Within DFT-LDA, RbIrF$_{6}$ (rubidium hexafluoroiridate(V)) (space group No. 166) is found to have a mean atomic volume of 14 Å3/atom. Ba$_{2}$CuAgGe$_{6}$ (space group No. 38) was studied in r2SCAN meta-GGA, where its volumetric mass density equals 6.620 g/cm3, its average nearest-neighbour interatomic distance equals 2.724 Å, its a-axis length equals 6.515 Å, its unit-cell parameter b equals 6.542 Å, its c-axis lattice parameter equals 10.38 Å and its avg. distance from Cu to its 5 NNs equals 2.510 Å. In$_{3}$Ga$_{2}$P$_{3}$Sb$_{2}$ (space group No. 160) (+3% [1-100] uniaxial strain, lateral dimensions fixed) was studied in r2SCAN meta-GGA (remark: without LO-TO splitting), where its highest phonon wavenumber at q = 0 (without LO–TO splitting) equals 346 1/cm. orthorhombic barium platinate (space group #63) was studied in HSE06 hybrid DFT, where its calculated lowest direct band-gap energy E$_{dir}$ equals 2.434 eV. Within DFT (PBEsol), LaPtCuGa (space group No. 160) is found to have a mean atomic volume of 20 Å3/atom. Within HSE06 hybrid DFT, PbSi$_{2}$Ge$_{3}$ (space group No. 156) (in the SnSi$_{2}$Ge$_{3}$ lattice) is found to have a D(E) averaged from about 0.4 eV below to about 0.4 eV above E$_{F}$ of 0.125 states/eV per atom. RbAgZnO$_{2}$ (space group No. 107) was studied in BLYP, where its mean atomic volume equals 21 Å3/atom. Within rMS-RPBEl, HfZr2Ti3Al6 (space group C2/m) is found to have a mean atomic volume of 18 Å3/atom. Cs$_{2}$SrMnBr$_{6}$ (space group No. 225) was studied in DFT (PBEsol) (remark: without LO-TO splitting), where its highest phonon wavenumber at q = 0 (without LO–TO splitting) equals 176 1/cm. Rb$_{2}$ZrCl$_{2}$I$_{4}$ (space group No. 12) was studied in r2SCAN meta-GGA, where its calculated lowest direct band-gap energy E$_{dir}$ equals 2.313 eV. Sc$_{6}$As$_{2}$PSe$_{3}$ (space group No. 12) (ε_[100] = +1.2%, uniaxial) was studied in r2SCAN meta-GGA, where its wavenumber of the lowest-lying optical phonon at the Brillouin zone centre (negative if imaginary) equals 98.98 1/cm. Zn4SeTe3 (space group Pmm2) was studied in DFT (PBEsol), where its θ$_{D}$^el equals 234.7 K. LaMgAg (space group I4/mmm) was studied in PET-MAD-S 1.6 (machine-learned potential) (remark: doubtful: it relaxed to a cell whose proportions differ from the given one's by over 8%), where its wavenumber of the lowest-lying optical phonon at the Brillouin zone centre (negative if imaginary) equals 63.98 1/cm. Within DFT (PBEsol), LaYTl$_{2}$Te$_{4}$ (space group No. 10) is found to have a direction-averaged hole mass m$_{h}$ (harmonic mean) of 0.219 m0, an isotropic shear modulus μ (Hill approximation) of 19.57 GPa, an aggregate Young's modulus Y (VRH) of 49.27 GPa, a highest Gamma-point phonon wavenumber of the calculated cell of 158.4 1/cm, a Poisson's ratio (Voigt–Reuss–Hill average) of 0.259 and a polycrystalline longitudinal sound velocity of 2.952 km s⁻¹. CuPdAg$_{4}$ (space group No. 12) was studied in PET-MAD-S 1.6 (machine-learned potential), where its bulk modulus K equals 103 GPa. Zr$_{3}$TiAg$_{4}$In$_{4}$ (space group No. 215) was studied in HSE06 hybrid DFT, where its calculated energy band gap equals 0.1 eV.